Calculated properties

1. gaseous SiH(SH), name: hydrido(sulfanyl)silicon: binary-encounter-Bethe (BEB) theory on G0W0 levels//ωB97X-D3(BJ) (remark: not checked against measurements) total electron-impact ionization cross section at 10 eV 0.169 Å², total electron-impact ionization cross section at 12 eV 0.854 Å², total electron-impact ionization cross section at 15 eV 2.34 Å², total electron-impact ionization cross section at 20 eV 4.56 Å², total electron-impact ionization cross section at 30 eV 7.16 Å², total electron-impact ionization cross section at 50 eV 8.60 Å²
2. gaseous WCl5(NMe3), name: pentachloro(trimethylamine)tungsten: binary-encounter-Bethe (BEB) theory on G0W0 levels//ωB97X-D3(BJ) (remark: not checked against measurements) total electron-impact ionization cross section at 10 eV 0.154 Å², total electron-impact ionization cross section at 12 eV 1.19 Å², total electron-impact ionization cross section at 15 eV 5.23 Å², total electron-impact ionization cross section at 20 eV 13.4 Å², total electron-impact ionization cross section at 30 eV 24.3 Å², total electron-impact ionization cross section at 50 eV 32.8 Å²
3. gaseous MoFCl, name: chlorofluoromolybdenum: binary-encounter-Bethe (BEB) theory on G0W0 levels//ωB97X-D3(BJ) (remark: not checked against measurements) total electron-impact ionization cross section at 10 eV 0.132 Å², total electron-impact ionization cross section at 12 eV 0.611 Å², total electron-impact ionization cross section at 15 eV 1.96 Å², total electron-impact ionization cross section at 20 eV 4.31 Å², total electron-impact ionization cross section at 30 eV 7.26 Å², total electron-impact ionization cross section at 50 eV 9.56 Å²
4. gaseous YH2(OH), name: dihydrido(hydroxo)yttrium: binary-encounter-Bethe (BEB) theory on G0W0 levels//ωB97X-D3(BJ) (remark: not checked against measurements) total electron-impact ionization cross section at 10 eV 0.220 Å², total electron-impact ionization cross section at 12 eV 1.11 Å², total electron-impact ionization cross section at 15 eV 2.62 Å², total electron-impact ionization cross section at 20 eV 4.54 Å², total electron-impact ionization cross section at 30 eV 6.59 Å², total electron-impact ionization cross section at 50 eV 8.04 Å²
5. gaseous AlCl2(dmp), name: dichloro(3-dimethylaminopropyl)aluminium: binary-encounter-Bethe (BEB) theory on G0W0 levels//ωB97X-D3(BJ) (remark: not checked against measurements) total electron-impact ionization cross section at 10 eV 0.0339 Å², total electron-impact ionization cross section at 12 eV 0.713 Å², total electron-impact ionization cross section at 15 eV 3.70 Å², total electron-impact ionization cross section at 20 eV 9.68 Å², total electron-impact ionization cross section at 30 eV 18.2 Å², total electron-impact ionization cross section at 50 eV 25.0 Å²
6. gaseous IrHF2, name: difluorohydridoiridium: binary-encounter-Bethe (BEB) theory on G0W0 levels//ωB97X-D3(BJ) (remark: not checked against measurements) total electron-impact ionization cross section at 10 eV 0.00135 Å², total electron-impact ionization cross section at 12 eV 0.256 Å², total electron-impact ionization cross section at 15 eV 0.921 Å², total electron-impact ionization cross section at 20 eV 2.64 Å², total electron-impact ionization cross section at 30 eV 5.27 Å², total electron-impact ionization cross section at 50 eV 7.63 Å²
7. gaseous MoCl3I, name: trichloroiodomolybdenum: binary-encounter-Bethe (BEB) theory on G0W0 levels//ωB97X-D3(BJ) (remark: not checked against measurements) total electron-impact ionization cross section at 10 eV 0.162 Å², total electron-impact ionization cross section at 12 eV 0.957 Å², total electron-impact ionization cross section at 15 eV 3.97 Å², total electron-impact ionization cross section at 20 eV 9.16 Å², total electron-impact ionization cross section at 30 eV 15.5 Å², total electron-impact ionization cross section at 50 eV 19.9 Å²
8. gaseous SiCl4(PMe3), name: tetrachloro(trimethylphosphine)silicon: binary-encounter-Bethe (BEB) theory on G0W0 levels//ωB97X-D3(BJ) (remark: not checked against measurements) total electron-impact ionization cross section at 10 eV 0.0436 Å², total electron-impact ionization cross section at 12 eV 0.939 Å², total electron-impact ionization cross section at 15 eV 4.48 Å², total electron-impact ionization cross section at 20 eV 11.7 Å², total electron-impact ionization cross section at 30 eV 21.7 Å², total electron-impact ionization cross section at 50 eV 29.1 Å²
9. gaseous Zr(vinyl)(OMe)3, name: trimethoxo(vinyl)zirconium: binary-encounter-Bethe (BEB) theory on G0W0 levels//ωB97X-D3(BJ) (remark: not checked against measurements) total electron-impact ionization cross section at 10 eV 0.186 Å², total electron-impact ionization cross section at 12 eV 1.43 Å², total electron-impact ionization cross section at 15 eV 3.89 Å², total electron-impact ionization cross section at 20 eV 9.28 Å², total electron-impact ionization cross section at 30 eV 16.9 Å², total electron-impact ionization cross section at 50 eV 23.5 Å²
10. gaseous RuOBr4, name: tetrabromooxoruthenium: binary-encounter-Bethe (BEB) theory on G0W0 levels//ωB97X-D3(BJ) (remark: not checked against measurements) total electron-impact ionization cross section at 10 eV 0.0643 Å², total electron-impact ionization cross section at 12 eV 1.43 Å², total electron-impact ionization cross section at 15 eV 5.09 Å², total electron-impact ionization cross section at 20 eV 10.8 Å², total electron-impact ionization cross section at 30 eV 17.9 Å², total electron-impact ionization cross section at 50 eV 22.9 Å²
11. gaseous SiMeF2, name: difluoro(methyl)silicon: binary-encounter-Bethe (BEB) theory on G0W0 levels//ωB97X-D3(BJ) (remark: not checked against measurements) total electron-impact ionization cross section at 10 eV 0.0636 Å², total electron-impact ionization cross section at 12 eV 0.233 Å², total electron-impact ionization cross section at 15 eV 0.548 Å², total electron-impact ionization cross section at 20 eV 1.97 Å², total electron-impact ionization cross section at 30 eV 4.53 Å², total electron-impact ionization cross section at 50 eV 6.94 Å²
12. gaseous SH(NEtMe), name: (ethylmethylamido)hydridosulfur: binary-encounter-Bethe (BEB) theory on G0W0 levels//ωB97X-D3(BJ) (remark: not checked against measurements) total electron-impact ionization cross section at 10 eV 0.203 Å², total electron-impact ionization cross section at 12 eV 0.838 Å², total electron-impact ionization cross section at 15 eV 2.39 Å², total electron-impact ionization cross section at 20 eV 5.82 Å², total electron-impact ionization cross section at 30 eV 10.8 Å², total electron-impact ionization cross section at 50 eV 14.8 Å²
13. gaseous SbMe2(tBu), name: (tert-butyl)dimethylantimony: binary-encounter-Bethe (BEB) theory on G0W0 levels//ωB97X-D3(BJ) (remark: not checked against measurements) total electron-impact ionization cross section at 10 eV 0.575 Å², total electron-impact ionization cross section at 12 eV 1.67 Å², total electron-impact ionization cross section at 15 eV 4.22 Å², total electron-impact ionization cross section at 20 eV 9.87 Å², total electron-impact ionization cross section at 30 eV 17.5 Å², total electron-impact ionization cross section at 50 eV 23.0 Å²
14. gaseous PH(SiH3), name: hydrido(silyl)phosphorus: binary-encounter-Bethe (BEB) theory on G0W0 levels//ωB97X-D3(BJ) (remark: not checked against measurements) total electron-impact ionization cross section at 10 eV 0.0431 Å², total electron-impact ionization cross section at 12 eV 0.549 Å², total electron-impact ionization cross section at 15 eV 2.02 Å², total electron-impact ionization cross section at 20 eV 4.40 Å², total electron-impact ionization cross section at 30 eV 7.41 Å², total electron-impact ionization cross section at 50 eV 9.07 Å²
15. gaseous RhH(OAc)2, name: bis(acetato)hydridorhodium: binary-encounter-Bethe (BEB) theory on G0W0 levels//ωB97X-D3(BJ) (remark: not checked against measurements) total electron-impact ionization cross section at 10 eV 0.102 Å², total electron-impact ionization cross section at 12 eV 0.723 Å², total electron-impact ionization cross section at 15 eV 2.65 Å², total electron-impact ionization cross section at 20 eV 7.12 Å², total electron-impact ionization cross section at 30 eV 14.0 Å², total electron-impact ionization cross section at 50 eV 20.2 Å²
16. gaseous MnO, name: manganese monoxide: binary-encounter-Bethe (BEB) theory on G0W0 levels//ωB97X-D3(BJ) (remark: not checked against measurements) total electron-impact ionization cross section at 10 eV 0.161 Å², total electron-impact ionization cross section at 12 eV 0.646 Å², total electron-impact ionization cross section at 15 eV 1.53 Å², total electron-impact ionization cross section at 20 eV 2.78 Å², total electron-impact ionization cross section at 30 eV 4.34 Å², total electron-impact ionization cross section at 50 eV 5.68 Å²
17. gaseous RhMeCl, name: chloro(methyl)rhodium: binary-encounter-Bethe (BEB) theory on G0W0 levels//ωB97X-D3(BJ) (remark: not checked against measurements) total electron-impact ionization cross section at 10 eV 0.243 Å², total electron-impact ionization cross section at 12 eV 1.13 Å², total electron-impact ionization cross section at 15 eV 3.12 Å², total electron-impact ionization cross section at 20 eV 6.28 Å², total electron-impact ionization cross section at 30 eV 10.3 Å², total electron-impact ionization cross section at 50 eV 13.3 Å²
18. gaseous ZnEt2(NMe3), name: diethyl(trimethylamine)zinc: binary-encounter-Bethe (BEB) theory on G0W0 levels//ωB97X-D3(BJ) (remark: not checked against measurements) total electron-impact ionization cross section at 10 eV 0.560 Å², total electron-impact ionization cross section at 12 eV 1.41 Å², total electron-impact ionization cross section at 15 eV 4.05 Å², total electron-impact ionization cross section at 20 eV 9.82 Å², total electron-impact ionization cross section at 30 eV 18.4 Å², total electron-impact ionization cross section at 50 eV 25.6 Å²
19. gaseous HfEt(NMe2)3, name: tris(dimethylamido)(ethyl)hafnium: binary-encounter-Bethe (BEB) theory on G0W0 levels//ωB97X-D3(BJ) (remark: not checked against measurements) total electron-impact ionization cross section at 10 eV 1.24 Å², total electron-impact ionization cross section at 12 eV 2.94 Å², total electron-impact ionization cross section at 15 eV 6.83 Å², total electron-impact ionization cross section at 20 eV 15.3 Å², total electron-impact ionization cross section at 30 eV 27.2 Å², total electron-impact ionization cross section at 50 eV 36.5 Å²
20. gaseous Ti(OEt), name: ethoxotitanium: binary-encounter-Bethe (BEB) theory on Hartree-Fock orbitals with an ωB97M-V threshold (remark: not checked against measurements; a ground state's spin is unsure) total electron-impact ionization cross section at 10 eV 1.68 Å², total electron-impact ionization cross section at 12 eV 2.46 Å², total electron-impact ionization cross section at 15 eV 3.76 Å²
21. gaseous C2H3, name: vinyl radical: binary-encounter-Bethe (BEB) theory on G0W0 levels//ωB97X-D3(BJ) (remark: not checked against measurements) total electron-impact ionization cross section at 10 eV 0.0150 Å², total electron-impact ionization cross section at 12 eV 0.275 Å², total electron-impact ionization cross section at 15 eV 0.809 Å², total electron-impact ionization cross section at 20 eV 1.90 Å², total electron-impact ionization cross section at 30 eV 3.59 Å², total electron-impact ionization cross section at 50 eV 4.94 Å²
22. gaseous NMe3, name: trimethylamine: binary-encounter-Bethe (BEB) theory on G0W0 levels//ωB97X-D3(BJ) (remark: not checked against measurements) total electron-impact ionization cross section at 10 eV 0.199 Å², total electron-impact ionization cross section at 12 eV 0.502 Å², total electron-impact ionization cross section at 15 eV 1.40 Å², total electron-impact ionization cross section at 20 eV 3.92 Å², total electron-impact ionization cross section at 30 eV 7.79 Å², total electron-impact ionization cross section at 50 eV 11.0 Å²
23. gaseous GaMe2(nPr), name: dimethyl(propyl)gallium: binary-encounter-Bethe (BEB) theory on G0W0 levels//ωB97X-D3(BJ) (remark: not checked against measurements) total electron-impact ionization cross section at 10 eV 0.134 Å², total electron-impact ionization cross section at 12 eV 0.690 Å², total electron-impact ionization cross section at 15 eV 2.66 Å², total electron-impact ionization cross section at 20 eV 7.09 Å², total electron-impact ionization cross section at 30 eV 13.2 Å², total electron-impact ionization cross section at 50 eV 18.0 Å²
24. gaseous BH2(NEt2), name: (diethylamino)borane: binary-encounter-Bethe (BEB) theory on G0W0 levels//ωB97X-D3(BJ) (remark: not checked against measurements) total electron-impact ionization cross section at 10 eV 0.0429 Å², total electron-impact ionization cross section at 12 eV 0.334 Å², total electron-impact ionization cross section at 15 eV 1.76 Å², total electron-impact ionization cross section at 20 eV 5.51 Å², total electron-impact ionization cross section at 30 eV 11.1 Å², total electron-impact ionization cross section at 50 eV 15.6 Å²